Computed values

r2SCAN meta-GGA run on TaCoSi in #62, no spin finished: formation energy per atom = -0.68 eV atom⁻¹
HSE06 hybrid DFT run on half-Heusler LiMgSb in #216 finished: calculated direct band gap = 2.51 eV
rev-vdW-DF2 run on Si₂O₃BrCl in #1 finished: formation energy per atom = -2.20 eV atom⁻¹
r2SCAN meta-GGA run on MnCo4Ga2Al in I4/mmm finished: largest local moment = 3.23 μB, J_s = 0.64 T, absolute spin polarisation at the Fermi level = 33 %, energy gain of the FM state over the most stable alternative spin configuration = 38.3 meV per magnetic atom
r2SCAN meta-GGA run on TlGdTe₂ in #166 finished: net spin moment = 0.00 Bohr magnetons per atom
r2SCAN+rVV10 run on Cr₂CCl₂ in #166 finished: average volume per atom = 14.7 A^3/atom
r2SCAN meta-GGA run on Th₂Co₁₁Ni₆ in #166 finished: largest local moment = 1.89 μB, J_s = 0.97 T, absolute spin polarisation at the Fermi level = 59 %, energy gain of the FM state over the most stable alternative spin configuration = 82 meV per magnetic atom
r2SCAN meta-GGA run on La2Rh2PbSn3 in Amm2 finished: formation energy per atom = -0.74 eV atom⁻¹